DFT (PBEsol) predicts that NiCo2CuSn4 (space group C2/m) has an average volume per atom of 16.9 Å3/atom.

SOGGA predicts that CaCuBi (space group P63mc) has an average volume per atom of 22.7 Å3/atom.

MACE-MPA-0 (machine-learned potential) gives Mn5Ni7 (space group Cmmm) an average volume per atom of 11.5 Å3/atom.

DFT (PBEsol) gives TiWAlC (space group P-6m2) (+0.5% uniaxial strain along [1-100]) an average volume per atom of 13.2 Å3/atom.

hybrid DFT (HSE06) gives TaNb6WC4 (space group P3m1) (+1% biaxial strain in the (0001) plane) an average volume per atom of 13.9 Å3/atom.

r2SCAN+D3(BJ) predicts that NbPtS2Se2 (space group Cm) has an average volume per atom of 20.6 Å3/atom.

AM05 gives CsRbH2 (space group P4/mmm) (-1.2% biaxial strain in the (110) plane) an average volume per atom of 24.8 Å3/atom.

PET-OMAD-S (machine-learned potential) gives LiNbO3-type ZnTiO3 (space group R3c) (+1.2% uniaxial strain along [0001]) an average volume per atom of 10.2 Å3/atom.

PET-OMat-S (machine-learned potential) gives Co3Pd5 (space group P4/mmm) (-1.5% biaxial strain in the (001) plane) an average volume per atom of 13.6 Å3/atom.

DFT (r2SCAN) gives WTiSi2C4 (space group P3m1) (P3m1 order with 20% unlike pairs) an average volume per atom of 11.7 Å3/atom.

DFT (PBEsol) predicts that Zr8Pt (space group I4/mmm) has an average volume per atom of 20.9 Å3/atom.

r2SCAN+SOC predicts that Ti4C2SnPb (space group P2/m) has an average volume per atom of 15.4 Å3/atom.